We ran HSEsol on ordered Cd₀.₅Hg₀.₅S(10-10) (R-3m, rhombohedral) (7.1 Å slab) and found that its ionization potential is 5.7 eV.

When ThCuPO(100) (P4/nmm, tetragonal) (7.7 Å slab) is calculated with HSE06, the ionization potential is 3.4 eV.

We ran PBEsol on Li₂O(311) (Fm-3m, cubic) (5.5 Å slab) and found that its ionization potential is 3.6 eV.

We ran r2SCAN on Sr₂Pb(001) (Pnma, orthorhombic) (10.1 Å slab) and found that its ionization potential is 2.6 eV.

We ran PBEsol on In₂Ga₂N₃As(11-20) (R3m, rhombohedral) (3.5 Å slab) and found that its ionization potential is 5.5 eV.

When SrLaCuSe₃(010) (P2₁/m, monoclinic) (10.3 Å slab) is calculated with HSE06, the ionization potential is 5.5 eV.

We ran r2SCAN+D3(BJ) on a 2D sheet of HfSn₃S₄Se₄ (Cm, monoclinic) (1 ML) and found that its ionization potential is 6.5 eV.

We ran HSE06 on LaScO₃(11-20) (P-6m2, hexagonal) (17.8 Å slab) and found that its ionization potential is 5.8 eV.

When ZnAlAsS(11-20) (R3m, rhombohedral) (7.8 Å slab) is calculated with r2SCAN, the ionization potential is 5.9 eV.

We ran PBEsol on a (11-20) film of MgCN2 (about 8 Å thick, with Ba for the outermost Mg) and found that its ionization potential is 2.7 eV.

We ran r2SCAN on BaZn₂Sb₂(11-20) (P-3m1, trigonal) (9.1 Å slab) and found that its ionization potential is 3.7 eV.

When a film, in (11-20) orientation, of MgCuAs (thickness t ≈ 8 Å (ordered-cell indices), Zn substitution at the outermost Mg sites) is calculated with PBEsol, the ionization potential is 4.6 eV.

We ran r2SCAN on Cd₃Hg₂SeTe₄(100) (Imm2, orthorhombic) (4.6 Å slab) and found that its ionization potential is 5.5 eV.

When melilite-type Ba₂CuGe₂O₇(100) (4.2 Å slab) is calculated with r2SCAN+rVV10, the ionization potential is 4.9 eV.

We ran r2SCAN on a 2D sheet of ordered InTe₀.₅Se₀.₅ (remark: doubtful) and found that its ionization potential is 6.0 eV.

When a 2D sheet of Sc₂Se₃ (R-3m, rhombohedral) (1 ML) is calculated with rVV10, the ionization potential is 6.4 eV.